L10 IrV (P4/mmm, No. 123) was studied in PBEsol, where its E_form equals -0.5 eV atom⁻¹.

Within optB88-vdW, AlCu4W (Cmmm, No. 65) is found to have an E_form of 0.1 eV atom⁻¹.

Within MACE-MPA-0 (machine-learned potential), Al3AgNi2 (Cmmm, No. 65) is found to have an E_form of -0.4 eV atom⁻¹.

In3Ru (P42/mnm, No. 136) was studied in LDA (remark: doubtful: it includes the strain energy of another functional's geometry), where its E_form equals -0.2 eV atom⁻¹.

Within r2SCAN, LiMgHgP (F-43m) is found to have an E_form of -0.4 eV atom⁻¹.

Hf4AsGeN2 (P-6m2, No. 187) was studied in MACE-MPA-0 (machine-learned potential), where its E_form equals -1.2 eV atom⁻¹.

Within LAK, Ta2Hf2CN3 (Pmmm, No. 47) (remark: doubtful: it includes the strain energy of another functional's geometry) is found to have an E_form of -1.3 eV atom⁻¹.

Within OFR2, Bi2InAu3 (I4/mmm, No. 139) is found to have an E_form of -0.1 eV atom⁻¹.

Ta2AlLuO8 (Imm2, No. 44) was studied in vdW-DF-cx (remark: doubtful: it includes the strain energy of another functional's geometry), where its E_form equals -3.2 eV atom⁻¹.

Within r2SCAN, In2HgCu2Se5 (Cm, No. 8) is found to have an E_form of -0.5 eV atom⁻¹.

Within r2SCAN, BiBa2Rb2Sb (P-4m2, No. 115) is found to have an E_form of -0.9 eV atom⁻¹.

Within optB86b-vdW, CrPbF6 (R-3, No. 148) (remark: doubtful: it includes the strain energy of another functional's geometry) is found to have an E_form of -2.5 eV atom⁻¹.

Within r2SCAN+SOC, Nb3TiB4 (Cm, No. 8) is found to have an E_form of -0.9 eV atom⁻¹.

Li4Br2IClF4 (Amm2) was studied in HSE06 (remark: doubtful: it includes the strain energy of another functional's geometry), where its E_form equals -1.9 eV atom⁻¹.

ThHfCl8 (I-4m2, No. 119) was studied in PBEsol, where its E_form equals -2.0 eV atom⁻¹.

Within r2SCAN+SOC, Pt2ZrSe5Te (Cm, No. 8) (remark: doubtful: it includes the strain energy of another functional's geometry) is found to have an E_form of -0.7 eV atom⁻¹.

HfZr3F8 (R3m) was studied in rev-vdW-DF2 (remark: doubtful: it includes the strain energy of another functional's geometry), where its E_form equals -2.9 eV atom⁻¹.

Within r2SCAN, ZnNiCoSc3 (I4/mmm, No. 139) is found to have an E_form of -0.4 eV atom⁻¹.

Within MACE-MPA-0 (machine-learned potential), TlHBr2 (I4/mcm, No. 140) is found to have an E_form of -0.7 eV atom⁻¹.

Al4Zn3Ca (P4/mmm, No. 123) was studied in PET-MAD-S 1.6 (machine-learned potential), where its E_form equals -0.2 eV atom⁻¹.

ZrAu (P4/nmm) was studied in MACE-MPA-0 (machine-learned potential), where its E_form equals -0.5 eV atom⁻¹.

Within PBEsol, InTi4C2P (P-6m2, No. 187) is found to have an E_form of -0.9 eV atom⁻¹.

Co2WTa3 (Fmm2, No. 42) was studied in PET-OMat-S (machine-learned potential), where its E_form equals -0.2 eV atom⁻¹.

Within r2SCAN, LaPdGaZn (R3m) is found to have an E_form of -0.6 eV atom⁻¹.

Within SevenNet-l3i5 (machine-learned potential), AlHf2 (P63/mmc, No. 194) is found to have an E_form of -0.3 eV atom⁻¹.

KLaZr2O6 (P4/mmm) was studied in mBEEF, where its E_form equals -3.5 eV atom⁻¹.

Within HSE06, Al4Cu3Ni (P4/mmm, No. 123) is found to have an E_form of -0.3 eV atom⁻¹.

Ga2InAuBa (Imm2, No. 44) was studied in HSE06 (remark: doubtful: it includes the strain energy of another functional's geometry), where its E_form equals -0.5 eV atom⁻¹.

Within r2SCAN+D3(BJ)-ATM, Cs6OTe2 (Fm-3m) is found to have an E_form of -1.3 eV atom⁻¹.

SnSe (P3m1, No. 156) was studied in LDA, where its E_form equals -0.3 eV atom⁻¹. In experiments on SnSe (SOL-B), the formation enthalpy is -22.6 kcal/mol (298 K).

Zr3NiPdCuAl3 (P-6) was studied in r2SCAN, where its E_form equals -0.7 eV atom⁻¹.

MgTl2F4 (I4/mmm, No. 139) was studied in LDA, where its E_form equals -2.6 eV atom⁻¹.